First-principles data

Hg2ZnSeTe2 (P3m1, trigonal) was studied in DFT-r2SCAN, where its cell length a equals 4.433 Å and its lattice constant c equals 10.97 Å. Within DFT-r2SCAN, Hg substituting for Zn in La4Pt3Zn (Pmm2) (1 in 4) is found to have a cell length a of 4.014 Å, a unit-cell parameter b of 4.631 Å, a lattice constant c of 11.20 Å, a mean distance between the dopant and its 9 nearest neighbours of 3.174 Å and a per-atom volume change ΔV/V_0 of 0.666 %. Within DFT-PBEsol, KAgF4 (I4/mcm) is found to have a cell length a of 5.906 Å and a lattice constant c of 11.51 Å. In the lab, it shows a = 5.9, c = 11.15 Å (KBrF4 type, X-ray powder diffraction). A Pb-on-Na substitution (site 1 of 2) in KNa2SbCl6 (R3, rhombohedral) (on 1 of 8 sublattice sites) was studied in DFT-PBEsol, where its cell length a equals 7.289 Å, its lattice constant c equals 18.65 Å, its mean distance between the dopant and its 6 nearest neighbours equals 2.924 Å and its per-atom volume change ΔV/V_0 equals 1.696 %. HgGa2Po4 (I-42m, tetragonal) was studied in DFT-r2SCAN, where its cell length a equals 6.178 Å, its lattice constant c equals 12.93 Å, its density ρ equals 7.916 g/cm³, its average nearest-neighbor distance ⟨d_NN⟩ equals 2.785 Å and its closest atom–atom distance equals 2.761 Å. LiAlS2 (R3m, rhombohedral) was studied in DFT-PBEsol, where its cell length a equals 3.503 Å, its lattice constant c equals 19.40 Å, its density ρ equals 2.369 g/cm³, its average nearest-neighbor distance ⟨d_NN⟩ equals 2.395 Å and its mean interatomic distance between aluminum and its 6 nearest neighbouring atoms equals 2.427 Å. Within DFT-r2SCAN, Pd2NiTe6 (C2/m, monoclinic) is found to have a cell length a of 11.79 Å, a unit-cell parameter b of 3.996 Å, a lattice constant c of 11.59 Å, a density ρ of 7.152 g/cm³, an average nearest-neighbor distance ⟨d_NN⟩ of 2.622 Å and a lattice parameter β (conventional cell) of 118.2 °. Within DFT-r2SCAN, Cr substituting for Bi in rhombohedral BiAlO3 (R3c) (1 in 8) is found to have a cell length a of 5.331 Å, a lattice constant c of 13.27 Å, a mean distance between the dopant and its 6 nearest neighbours of 2.136 Å and a per-atom volume change ΔV/V_0 of -1.804 %.